Bi1 O6 Pb2 Ru1, (001)-oriented slab, roughly 8 angstroms thick, using the ordered phase's crystallographic axes, outermost lead atoms replaced by strontium
functional: HISS
ionisation energy: 4.4 eV

N5 Nb2 Ti2 Zr1 (I4mm)
functional: DFT (r2SCAN)
electronic DOS in a window of about ±0.2 eV centered on the Fermi energy: 0.400 states/eV per atom

Lu5ScZn5Si (Cmm2)
functional: DFT (r2SCAN)
volume: 20 Å³ per atom

Ag1 Al1 Y1 (P31m), Ni_Ag (next to 6 Al and 3 Y), site fraction 1/9
functional: DFT (r2SCAN)
electronic DOS in a window of about ±0.4 eV centered on the Fermi energy: 0.563 states/eV per atom

In7 Te10 (R32), Cu_Te (site 4 of 5), site fraction 1/20
functional: hybrid DFT (HSE06)
remark: doubtful: it includes the strain energy of another functional's geometry
substitutional energy: 3.0 eV

ordered CdSe₀.₂Te₀.₈ (I4̄m2)
functional: DFT (PBEsol)
electron effective mass: 0.05 m0

ordered Nb₂In₀.₅Al₀.₅C (Amm2)
functional: PET-OMat-S (machine-learned potential)
volume: 15 Å³ per atom

(110)-oriented Ni4 Sc5 Zn1 surface (P4/mmm), film 4.5 angstroms in thickness
functional: SevenNet-0 (machine-learned potential)
surface energy per unit area: 1.1 J m⁻²

Ga2 Se1 Te4 (C2/m)
functional: r2SCAN+D4
electron effective mass: 0.36 m0

In1 O8 V2 Y1 (I4̄m2), Nb_V (site 2 of 2), site fraction 1/6
functional: DFT (r2SCAN)
remark: doubtful
substitutional energy: -0.1 eV

Al3 Ga1 La1 (I4mm)
functional: OFR2
electronic DOS in a window of about ±0.4 eV centered on the Fermi energy: 0.464 states/eV per atom

Ni1 Pt2 W1, (100)-oriented slab, thickness ≈ 10 Å, indexed as {110} in the underlying tetragonal cell, Co substituted for the outermost Ni
functional: DFT (r2SCAN)
remark: doubtful
E_vac − E_F: 5.2 eV

F4 Ni1 Sr1 (Cmc2₁)
functional: hybrid DFT (HSE06)
remark: not the ground state
volume: 14 Å³ per atom

C3 Nb1 Ti2 (P3̄m1)
functional: r2SCAN+D3(BJ)
electronic DOS in a window of about ±0.4 eV centered on the Fermi energy: 0.253 states/eV per atom

Mn5Si3-type Y₅Si₃, Sn_Si, site fraction 1/12
functional: DFT (PBEsol)
substitutional energy: 0.0 eV

(001)-oriented indium phosphide surface (P4₂/mnm), film 18.7 angstroms in thickness
functional: r2SCAN+D3(BJ)
ionisation energy: 5.3 eV
expt.: InP (phase not stated): ionisation energy 5.69 eV (photothreshold)

Ba3 Ge2 Ni1 O8 (P3̄m1), Al_Ge, site fraction 1/4
functional: DFT (r2SCAN)
remark: doubtful: two programs disagree under PBEsol
net spin magnetic moment per cell: 5 Bohr magnetons

Ca3 Cu8 Ga3 (P1̄)
functional: DFT (r2SCAN)
cell parameter a: 4.202 Å
lattice constant b: 7.797 Å
lattice constant c: 7.995 Å

D019 WIr3 (P63/mmc), Rh substituting for Ir, 1 in 18
functional: rev-vdW-DF2
electronic DOS in a window of about ±0.4 eV centered on the Fermi energy: 0.584 states/eV per atom

La4CoSnBi (P21/m)
functional: DFT (PBEsol)
remark: doubtful: it relaxed to a cell whose proportions differ from the given one's by over 8%
electronic DOS in a window of about ±0.4 eV centered on the Fermi energy: 0.692 states/eV per atom

Cs7 F15 Fe4 (P2₁/c), Al_Fe (site 1 of 2), site fraction 1/8
functional: DFT (PBEsol)
net spin magnetic moment per cell: 27 Bohr magnetons
maximum site-projected spin moment: 3.429 Bohr magnetons

Pt1 S8 Sn2 Ti1 (P2/m), neutral Ptᵢ, 24-atom simulation cell, with respect to the elemental phases
functional: HSE06+D3(BJ)
remark: doubtful: it includes the strain energy of another functional's geometry
ΔE_f: 0.4 eV

Cu1 La1 O3 (Imma), Pd_Cu, site fraction 1/8
functional: r2SCAN+rVV10
substitutional energy: 0.4 eV

Bi2 O9 Si3 (P6₃/m), Se_O (next to 2 Si), site fraction 1/18
functional: M05
theoretical largest energy gap near the Fermi level: 5.240 eV
theoretical energy separation between the highest filled and lowest empty states: 5.240 eV

Ca2WO5 (C2), (001) surface, 21.5 Å film
functional: hybrid DFT (HSE06)
surface energy per unit area: 0.6 J m⁻²

ordered MgNi₅As₁.₅P₀.₅ (C2)
functional: HSE03
remark: doubtful: it includes the strain energy of another functional's geometry
mixing energy relative to MgNi₅P₂ and MgNi₅As₂ in the Immm structure: 2.749 meV per atom

(100)-oriented Ag3 Hf1 surface (P4/nmm), film 8.0 angstroms in thickness
functional: DFT (r2SCAN)
electronic DOS in a window of about ±0.2 eV centered on the Fermi energy: 0.469 states/eV per atom

Cu1 Ir1 Mg3 Y3 Zn1 (P3)
functional: DFT (LDA)
electronic DOS in a window of about ±0.4 eV centered on the Fermi energy: 0.787 states/eV per atom

B4 Cr1 Fe1 Nb4 (P4/m)
functional: DFT (PBEsol)
Hill shear modulus: 184.2 GPa
Hill Young's modulus E_H: 450.1 GPa
Poisson's ratio ν_H in the Hill approximation: 0.222
isotropic aggregate V_P: 8.137 km/s
transverse wave speed c_T in a polycrystalline solid: 4.865 km/s
Debye temperature (elastic): 717.4 K

Ga6 Mo1 Nb1 Zr8 (I4̄2m)
functional: r2SCAN+SOC
E_f: -0.6 eV atom⁻¹

Mn2CoAl3 (P4/mmm)
functional: vdW-DF2
electronic DOS in a window of about ±0.4 eV centered on the Fermi energy: 0.534 states/eV per atom
spin polarization near the Fermi level: -23.66 %
maximum site-projected spin moment: 2.253 Bohr magnetons

Co2Pt, (001) film, about 11 Å thick
functional: hybrid DFT (HSE06)
E_vac − E_F: 4.8 eV